Simulation summary

Task: estimate the HSE06 result for Be1 Br1 I1 (#46).
Answer: calculated minimum direct band gap 5.55 eV, calculated band gap with SOC 5.30 eV and calculated smallest direct gap including spin–orbit coupling (SOC) 5.30 eV

Task: estimate the HSE06 result for C26H34Br2N2 (#2).
Answer: calculated minimum direct band gap 4.75 eV and calculated band gap with SOC 4.73 eV